DFT results

Task: estimate the r²SCAN result for CuMgMn3Ti3O12 (#1).
Answer: density 4.73 g/cm³ and energy above competing phases 57 meV/atom

Task: estimate the r²SCAN result for K3Pt10Ge6 (#71).
Answer: theoretical band gap 0.00 eV

Q: What does PBE give for Ba2Be2O3Te (#155)?
A: The volume is 21.6 Å³/atom.

Q: What does r²SCAN give for Li3Sc5Rh2Cd2 (#216) (without spin polarization)?
A: The energy of formation is -0.40 eV/atom.

Task: estimate the r2SCAN+rVV10 result for Eu2BS3Br (#11).
Answer: theoretical least direct gap 0.12 eV

Q: What does HSE06 give for KYP2S6 (#4)?
A: The theoretical band gap is 3.63 eV.

Q: What does r2SCAN+U fit to orders, Monte Carlo give for Ba2VWO6 (#225) (transition: Néel)?
A: The Néel temperature by the fit to orders is 55 K.

Task: estimate the r2SCAN+rVV10 result for (ClO2)RuF6 (#13).
Answer: net moment 0.00 μB/atom

Task: estimate the r²SCAN result for SrN (#12).
Answer: net moment 0.00 μB/atom

Task: estimate the r²SCAN result for K3AlF6 (#225).
Answer: electronic permittivity by r2SCAN 1.91

Task: estimate the HSE06 result for La2CrH6 (#225).
Answer: theoretical least direct gap 0.88 eV

Q: What does rev-vdW-DF2 give for Tl2GeBr4Cl2 (#44)?
A: The density is 5.63 g/cm³ and the energy above competing phases is 22 meV/atom.

Q: What does r²SCAN give for LaCo2Ge2 (#139)?
A: The density is 7.69 g/cm³, the cohesive energy is 4.76 eV/atom and the states at Fermi level is 0.612 per eV per atom.

Task: estimate the r²SCAN result for Rb2MgFeF6 (#139).
Answer: net moment 0.00 μB/atom

Task: estimate the r2SCAN+U result for Ba3VO3(BO3) (P-3).
Answer: volume 17.9 Å³/atom

Q: What does r2SCAN+rVV10 give for RbAlS2 (Fddd)?
A: The net moment is 0.00 μB/atom.